DFT results

Calculations on tetragonal GaPtCoTi (I-4m2) with HSE06 yield a second-order elastic constant C33 of 350.6 GPa, a second-order elastic constant C44 of 100.5 GPa and a Poisson's ratio (Voigt–Reuss–Hill average) of 0.297.

With PBEsol, we obtain for tetragonal MgSrRb2Sb2 (P-4m2) a second-order elastic constant C33 of 31.38 GPa, a second-order elastic constant C44 of 7.35 GPa, a Poisson's ratio (Voigt–Reuss–Hill average) of 0.276, a longitudinal sound speed in the polycrystalline material of 2.977 km s⁻¹, a transverse sound velocity vt of the polycrystalline aggregate of 1.656 km s⁻¹ and a Debye temperature from elastic wave velocities of 162.6 K.

With PBEsol, we obtain for La5YO9 (P3m1) a second-order elastic constant C33 of 139.5 GPa, a second-order elastic constant C44 of 66.53 GPa, a Poisson's ratio (Voigt–Reuss–Hill average) of 0.352, a longitudinal sound speed in the polycrystalline material of 5.251 km s⁻¹, a transverse sound velocity vt of the polycrystalline aggregate of 2.506 km s⁻¹ and a Debye temperature from elastic wave velocities of 336.4 K.

Calculations on tetragonal V3Se2 (I4/mmm) with HSE06+D3(BJ) yield a second-order elastic constant C33 of 119.9 GPa, a second-order elastic constant C44 of 30.85 GPa and a Poisson's ratio (Voigt–Reuss–Hill average) of 0.233.

Calculations on trigonal HfSn2S2Se4 (P3m1) with rVV10 yield a second-order elastic constant C33 of 35.57 GPa, a second-order elastic constant C44 of 8.23 GPa and a Poisson's ratio (Voigt–Reuss–Hill average) of 0.270.

With PBEsol, we obtain for tetragonal Pt2Zr2Ca (I4/mmm) a second-order elastic constant C33 of 148.8 GPa, a second-order elastic constant C44 of 29.91 GPa, an isotropically averaged Drude plasma energy of 3.328 eV, a bare in-plane plasma frequency ωp,ab of 3.163 eV, a c-axis Drude plasma frequency of 3.636 eV and a (ρλ)_avg over directions of 20.51 10⁻¹⁶ Ω m².

Calculations on rhombohedral In2Sc2O (R-3m) with PBEsol yield a second-order elastic constant C33 of 191.0 GPa, a second-order elastic constant C44 of 27.10 GPa, an isotropically averaged Drude plasma energy of 4.936 eV, a bare in-plane plasma frequency ωp,ab of 5.651 eV, a c-axis Drude plasma frequency of 3.037 eV and a (ρλ)_avg over directions of 13.86 10⁻¹⁶ Ω m².

With PBEsol, we obtain for rhombohedral SrCsP (R-3m) a second-order elastic constant C33 of 43.02 GPa, a second-order elastic constant C44 of 9.24 GPa, a Poisson's ratio (Voigt–Reuss–Hill average) of 0.348, a longitudinal sound speed in the polycrystalline material of 2.978 km s⁻¹, a transverse sound velocity vt of the polycrystalline aggregate of 1.438 km s⁻¹ and a Debye temperature from elastic wave velocities of 142.7 K.

Calculations on tetragonal Rh2BaSb2 (I4/mmm) with PBEsol yield a second-order elastic constant C33 of 70.19 GPa, a second-order elastic constant C44 of 34.62 GPa, a Poisson's ratio (Voigt–Reuss–Hill average) of 0.320, a longitudinal sound speed in the polycrystalline material of 3.589 km s⁻¹, a transverse sound velocity vt of the polycrystalline aggregate of 1.845 km s⁻¹ and a Debye temperature from elastic wave velocities of 213.4 K.

Calculations on CaScAg2Pb2 (P-3m1) with PBEsol yield a second-order elastic constant C33 of 57.55 GPa, a second-order elastic constant C44 of 23.20 GPa, a Poisson's ratio (Voigt–Reuss–Hill average) of 0.310, a longitudinal sound speed in the polycrystalline material of 3.175 km s⁻¹, a transverse sound velocity vt of the polycrystalline aggregate of 1.666 km s⁻¹ and a Debye temperature from elastic wave velocities of 193.6 K.

With PBEsol, we obtain for Hf4SiC2P (P-6m2) a second-order elastic constant C33 of 335.9 GPa, a second-order elastic constant C44 of 153.9 GPa, a Poisson's ratio (Voigt–Reuss–Hill average) of 0.226, a longitudinal sound speed in the polycrystalline material of 5.578 km s⁻¹, a transverse sound velocity vt of the polycrystalline aggregate of 3.320 km s⁻¹ and a Debye temperature from elastic wave velocities of 443.9 K.

With HSE06, we obtain for tetragonal NiRuLaP2 (I-4m2) a second-order elastic constant C33 of 162.4 GPa, a second-order elastic constant C44 of 37.12 GPa, a Poisson's ratio (Voigt–Reuss–Hill average) of 0.322, a longitudinal sound speed in the polycrystalline material of 5.332 km s⁻¹, a transverse sound velocity vt of the polycrystalline aggregate of 2.732 km s⁻¹ and a Debye temperature from elastic wave velocities of 356.5 K.